First-principles data

r2SCANh run on LuBi24Ga7O48 [Cm] finished: calculated band gap including spin-orbit coupling = 3.10 eV, volumetric mass density = 8.45 g cm⁻³
HSE06 hybrid DFT run on Ba8TiW16O51(TeO3)7 [Cm] finished: calculated band gap including spin-orbit coupling = 4.05 eV
r2SCANh run on CaMg8Hg7Zn16S32 [P-42m] finished: calculated band gap including spin-orbit coupling = 2.76 eV, volumetric mass density = 4.40 g cm⁻³, signed distance to the hull of all other phases (positive above) = 44 meV atom⁻¹
HSE06 hybrid DFT run on triclinic In7Zn8BP8S8 [P1, #1] finished: calculated band gap including spin-orbit coupling = 1.90 eV, volumetric mass density = 4.37 g cm⁻³, signed distance to the hull of all other phases (positive above) = 95 meV atom⁻¹
HSE06 hybrid DFT run on Ba8GaRh7F40 [P-1] finished: calculated band gap including spin-orbit coupling = 2.61 eV
HSE06 hybrid DFT run on rhombohedral Bi16LuGd15O48 [R3, #146] finished: calculated band gap including spin-orbit coupling = 3.66 eV
r2SCANh run on monoclinic W7Ti8Tl8TeO40F8 [C2, #5] finished: calculated band gap including spin-orbit coupling = 4.02 eV, volumetric mass density = 6.52 g cm⁻³, signed distance to the hull of all other phases (positive above) = 22 meV atom⁻¹